DFT results

Compound; Space group; System; Method; Remark; Result
PbSnMgTe3; C2/m; C2 order with 57% unlike pairs; PBEsol; doubtful: a label or description may not fit the structure that was computed; calculated energy gap 0.34 eV
KLiWO4; I-4, no. 82; -; WC; -; V/N 19.3 Å3/atom
ScNi3Ga2; P63/mmc; -1% uniaxial strain along [0001]; PBEsol; -; "mean density of states in a window of roughly ±0.4 eV centred on E_F 0.504 states/eV per atom; strain energy 0.628 meV per atom; longitudinal stress in uniaxial tension (+) or compression (−) -1.681 GPa"
PbH4; C2/c, no. 15; at 1 gigapascals; DD-r²SCANH; -; calculated smallest direct gap 6.232 eV
TaCu5; P-62m, no. 189; -; r2SCAN; -; "ρ 10.93 g/cm^3; ⟨d_NN⟩ 2.576 angstrom; a 4.489 angstrom; lattice constant c 4.344 angstrom; Cu-site bond length averaged over the 12 nearest neighbours 2.613 angstrom"
GaAl3BP5; R3m, no. 160; -; GFN1-xTB (tight binding); without LO-TO splitting; top zone-centre optical mode 643 cm⁻¹
LaCe2Sn3Bi6; C2/m; +3% uniaxial strain along [010], other dimensions held; HISS; -; mean density of states in a window of roughly ±0.4 eV centred on E_F 0.718 states/eV per atom
ScAgIn2; Fm-3m, no. 225; -; HSE06; -; calculated energy gap 0.00 eV
SrPtAl; P2_13, no. 198; -; PET-OMat-S (machine-learned potential); -; "Hill-averaged shear modulus G_H 15.13 GPa; isotropic Young's modulus in the Voigt–Reuss–Hill (VRH) scheme 41.76 GPa; elastic modulus C11 75.04 GPa; elastic modulus C12 49.95 GPa; elastic modulus C44 17.14 GPa; ν_H 0.381"
ordered NbReS3.5Te0.5; Pm, no. 6; uniaxial strain ε = +0.5% along [010]; r²SCAN+D3(BJ); doubtful: two programs disagree under rVV10; CBM effective mass 1.47 m_e
C7H9NO2S; P1, no. 1; at 3 gigapascals; rVV10; doubtful: the cell isn't fully relaxed; CBM effective mass 1.73 m_e
Mo2Ag3Co3; Amm2, no. 38; uniaxial strain ε = -3% along [010]; EAM (force field); -; V/N 14.8 Å3/atom